Calculated properties

[DFT-LDA] monoclinic Cu₂HgSnSTe₃ [Cm, monoclinic], +3% uniaxial strain along [010]: near-Fermi-level density of states (DOS, window half-width ≈ 0.2 eV) = 0.059 states/eV per atom
[HSE06 hybrid DFT] Ag3In5 [Cm]: volume = 22.7 A^3/atom
[r2SCAN meta-GGA] tetragonal Fe₂AlS₂ [I4/mmm, tetragonal]: formation enthalpy = 0.03 eV per atom
[optB86b-vdW] HfNb3N2 [P4mm]: near-Fermi-level density of states (DOS, window half-width ≈ 0.2 eV) = 0.665 states/eV per atom
[GAM] monoclinic Y₂Ni₂Ga₃ [C2/m, monoclinic]: volume = 18.0 A^3/atom
[DFT-LDA] trigonal TaSn₂Pt₂Se₁₀ [P3̄m1, trigonal], +0.8% uniaxial strain along [1-100]: near-Fermi-level density of states (DOS, window half-width ≈ 0.4 eV) = 0.238 states/eV per atom
[rVV10] orthorhombic C₂Cl₄N₃Bi [Cmcm, orthorhombic]: near-Fermi-level density of states (DOS, window half-width ≈ 0.4 eV) = 0.551 states/eV per atom
[N12] TiAl2 [Cmmm], +1.5% biaxial strain in the (100) plane: near-Fermi-level density of states (DOS, window half-width ≈ 0.2 eV) = 0.435 states/eV per atom, strain energy per atom = 3.983 meV/atom, average in-plane stress (tensile positive) = 3.185 GPa
[r2SCAN+rVV10] monoclinic TiZrVTe₆ [Cm, monoclinic]: formation enthalpy = -0.77 eV per atom
[MACE-MPA-0 (machine-learned potential)] orthorhombic BaMgS₂ [Pmmn, orthorhombic]: lowest zone-center optical phonon frequency (negative if imaginary) = 52.69 1/cm
[optB86b-vdW] TaAu6Sb [P4/mmm]: near-Fermi-level density of states (DOS, window half-width ≈ 0.2 eV) = 0.729 states/eV per atom
[MACE-MPA-0 (machine-learned potential)] tetragonal FePt₆Pd [P4/mmm, tetragonal]: second-order elastic constant C44 = 95.78 GPa, VRH Poisson's ratio = 0.356, aggregate compressional wave velocity VP = 4.322 km/s, transverse wave speed cT in a polycrystalline solid = 2.042 km/s, ΘD (elastic) = 276.1 K
[GGA-PBEsol] MnB4 [Immm], spins parallel: near-Fermi-level density of states (DOS, window half-width ≈ 0.4 eV) = 0.182 states/eV per atom, spin polarization near the Fermi level = -3.56 %, largest local magnetic moment (spin contribution) = 0.512 μB
[MACE-MPA-0 (machine-learned potential)] tetragonal LuPt₃Ge [P4mm, tetragonal]: bulk modulus = 73 GPa
[GGA-PBEsol] cubic Sc₃FeIn [Pm3̄m, cubic], on the lattice of La3FeIn: near-Fermi-level density of states (DOS, window half-width ≈ 0.2 eV) = 1.139 states/eV per atom, largest local magnetic moment (spin contribution) = 0.000 μB
[DFT-LDA] tetragonal TaMnCo₂ [P4/mmm, tetragonal], spins 120° spiral: calculated band-gap energy = 0.00 eV
[r2SCAN meta-GGA] tetragonal Ac₂Y₄O₈IBr [I4/mmm, tetragonal], on the lattice of Ac2La4O8IBr: average electron effective mass = 0.41 m0
[DFT-LDA] Fe4Pt3Ni [Pmmm]: net magnetic moment μ = 1.60 μ_B/atom
[HSE06+D3] monoclinic ScSbSe₃ [P2₁/m, monoclinic], -0.8% biaxial strain in the (001) plane: calculated band-gap energy = 1.13 eV
[OFR2] CuH3NBr [P21] (remark: doubtful: it includes the strain energy of another functional's geometry): formation enthalpy = -0.40 eV per atom; vs experiment: CuH3NBr (phase not stated): formation enthalpy = -52.3 kcal/mol (single crystal)
[rev-vdW-DF2] TiSn2Te6 [R-3], R-3 order with 67% unlike pairs: volume = 30.2 A^3/atom
[r2SCAN meta-GGA] tetragonal Al₄GaN₅ [I4̄m2, tetragonal]: GH = 129.5 GPa, VRH Young's modulus = 322.1 GPa, second-order elastic constant C11 = 424.5 GPa, second-order elastic constant C12 = 43.48 GPa, second-order elastic constant C13 = 161.4 GPa
[GGA-PBEsol] orthorhombic Ta₄CoCu₃Al₄ [Amm2, orthorhombic], at 15 GPa: volume = 13.1 A^3/atom
[MEAM (force field)] hexagonal CrFe₃ [P6̄m2, hexagonal]: ΘD (elastic) = 344.6 K
[bond-order (force field)] zinc-blende ZnTe, +3.38% shear strain between [110] and [001]: strain energy per atom = 2.568 meV/atom, tangential stress = 0.882 GPa
[r2SCAN meta-GGA] C2H4N2Se2 [P21/c] (remark: doubtful: it includes the strain energy of another functional's geometry): formation enthalpy = 0.11 eV per atom
[HSE12] tetragonal Rb₂TeO₄ [I4/mmm, tetragonal]: calculated direct gap Eg,dir = 3.954 eV, hole effective mass (harmonic mean over directions) = 2.571 m0
[AM05] Li3NbO4 [C2/m]: formation enthalpy = -2.34 eV per atom
[GGA-PBEsol] GdTiO3 [P63/mmc]: optical reflectance for 589 nm light = 8.276 %, index of refraction at 589 nm = 1.003, extinction coefficient k at 589 nm = 0.602, index of refraction at 193 nm = 2.301, extinction coefficient k at 193 nm = 1.200
[DFT-LDA] Sr5Ag [P4/mmm], +2% biaxial strain in the (100) plane: near-Fermi-level density of states (DOS, window half-width ≈ 0.2 eV) = 1.112 states/eV per atom, average in-plane stress (tensile positive) = 1.081 GPa
[HSE06+D3(BJ)] trigonal Hf₂Sn₃S₄Se₆ [P3m1, trigonal], -0.75% biaxial strain in the (0001) plane: calculated direct gap Eg,dir = 1.723 eV
[GGA-PBEsol] Na3InCl6 [R-3]: static relative permittivity = 6.8